DFT results

[OFR2] Hf₄Nb₂C₃N₃ [P2/m, #10], neutral C self-interstitial, 24 atoms/cell: DOS within ~0.4 eV of EF = 0.281 states/eV per atom
[DFT (PBEsol)] HfNb₅C₃N₃ [P3m1, #156], Hf-site Zr, sublattice concentration 1/4: DOS within ~0.4 eV of EF = 0.335 states/eV per atom
[r2SCAN meta-GGA] ZrTi₆Sn₄ [C2/m, #12], Sn-site Al (12-fold site), sublattice concentration 1/12: DOS within ~0.4 eV of EF = 1.014 states/eV per atom
[r2SCAN meta-GGA] Mo₄As₃P [Pm, #6] (remark: doubtful: the average over energy may be far from the value at the Fermi level itself, and can even change the other way): DOS within ~0.4 eV of EF = 0.593 states/eV per atom
[HSE06 hybrid DFT] MnRuFeAl [R3m], neutral Fe-on-Mn antisite, 32-atom cell: DOS within ~0.4 eV of EF = 0.363 states/eV per atom, near-EF spin polarization = -23.47 %, net μ_spin per cell = 16.94 μB, largest local magnetic moment (spin contribution) = 3.908 μB
[optB86b-vdW] La₂Ru₃Fe [R-3m, #166]: DOS within ~0.4 eV of EF = 1.180 states/eV per atom, near-EF spin polarization = -19.74 %, largest local magnetic moment (spin contribution) = 2.272 μB
[r2SCAN+rVV10] MgPt6Sn [P4/mmm], neutral Pt vacancy (next to 2 Mg, 8 Pt and 2 Sn), 32-atom cell: DOS within ~0.4 eV of EF = 0.579 states/eV per atom
[MS0] AuIn2 [Fm-3m] (remark: doubtful): DOS within ~0.4 eV of EF = 0.297 states/eV per atom
[WC] Zr₃NbC₂N₂ [R-3m, #166]: DOS within ~0.4 eV of EF = 0.313 states/eV per atom
[HSE06 hybrid DFT] Au₄In₅Sn₃ [R3m, #160], In-site Cd (site 1 of 5), dopant: Cd, 20%: DOS within ~0.4 eV of EF = 0.291 states/eV per atom
[HSEsol] Mg₂Sc₂Ag₃Zn [P-4m2, #115], Mg-site Cd, dopant: Cd, 25%: DOS within ~0.4 eV of EF = 0.462 states/eV per atom
[DFT (PBEsol)] La₂Pt₄GeSi₃ [P-4m2, #115], neutral La-on-Pt antisite defect (site 1 of 3), 30 atoms/cell: DOS within ~0.4 eV of EF = 0.453 states/eV per atom
[DFT (PBEsol)] WPt₂Ni₂ [C2/m, #12], neutral H interstitial defect, 30 atoms/cell: DOS within ~0.4 eV of EF = 0.788 states/eV per atom
[r2SCAN meta-GGA] GaGeSb [P-3m1], As substituting for Ge, 1 in 8: DOS within ~0.4 eV of EF = 0.126 states/eV per atom
[r2SCAN meta-GGA] La₃Pt₉ZnB₂ [P-3m1, #164], B-site Cl, sublattice concentration 1/4: DOS within ~0.4 eV of EF = 0.248 states/eV per atom
[HSE06 hybrid DFT] Nb₆VPd [I4/mmm, #139], Pd-site Ni, sublattice concentration 1/4: DOS within ~0.4 eV of EF = 0.800 states/eV per atom
[HSE06 hybrid DFT] Sr₂CaAg₂Al₇ [C2/m, #12]: DOS within ~0.4 eV of EF = 0.344 states/eV per atom
[HISS] LaPd₄Sn₂ [P4₂/mnm, #136]: DOS within ~0.4 eV of EF = 0.444 states/eV per atom
[r2SCAN+SOC] Zr₆ZnSb₂ [P31m, #157], neutral missing Zr atom (11-fold site), 27 atoms/cell: DOS within ~0.4 eV of EF = 0.824 states/eV per atom
[MS-B86bl] AuInSn [P6₃mc, #186], Au-site Li, sublattice concentration 1/8: DOS within ~0.4 eV of EF = 0.393 states/eV per atom
[DFT (PBEsol)] Sc4NiCu3 [P4/mmm]: DOS within ~0.4 eV of EF = 0.783 states/eV per atom
[DFT (PBEsol)] Ti₈C₄N₃O [R-3m, #166]: DOS within ~0.4 eV of EF = 0.329 states/eV per atom
[MS-B86bl] ScTaFe₄ [F-43m, #216], Ta-site Nb, sublattice concentration 1/4: DOS within ~0.4 eV of EF = 0.682 states/eV per atom, near-EF spin polarization = -3.48 %, net μ_spin per cell = 26.83 μB, largest local magnetic moment (spin contribution) = 2.083 μB
[r2SCAN meta-GGA] TiV₅Sb₂ [P-4m2, #115], Sb-site In, sublattice concentration 1/8: DOS within ~0.4 eV of EF = 1.086 states/eV per atom
[r2SCAN+SOC] Ba₆Mg₂In [Fmmm, #69], neutral missing Ba atom (next to 9 Ba, 1 In and 3 Mg), 27 atoms/cell: DOS within ~0.4 eV of EF = 1.042 states/eV per atom
[r2SCAN meta-GGA] Pt₂NiGa [P4/mmm, #123], Ga-site Sn, sublattice concentration 1/8: DOS within ~0.4 eV of EF = 0.512 states/eV per atom, near-EF spin polarization = -47.44 %, largest local magnetic moment (spin contribution) = 0.715 μB
[TM] C15 TaV2 [Fd-3m], Ca substituting for Ta, 1 in 8: DOS within ~0.4 eV of EF = 1.385 states/eV per atom
[optPBE-vdW] MgNi₄Ga₃ [R-3m, #166], Ga-site In (8-fold site), sublattice concentration 1/12: DOS within ~0.4 eV of EF = 0.506 states/eV per atom
[r2SCAN+D3(BJ)-ATM] V₃Rh₅ [Amm2, #38] (remark: doubtful: a missing or small moment may come from starting with too little spin, or none): DOS within ~0.4 eV of EF = 0.961 states/eV per atom
[r2SCAN+D3(BJ)] Zr₄CN₃ [P4/mmm, #123], C-site Ge, sublattice concentration 1/4: DOS within ~0.4 eV of EF = 0.298 states/eV per atom
[DFT (PBEsol)] Zr₂PdSi₂ [Immm, #71], neutral missing Pd atom, 35 atoms/cell: DOS within ~0.4 eV of EF = 0.632 states/eV per atom
[r2SCAN+SOC] Sc₂Pd₂Pb [P4/mbm, #127], Pb-site Zn, sublattice concentration 1/6: DOS within ~0.4 eV of EF = 0.542 states/eV per atom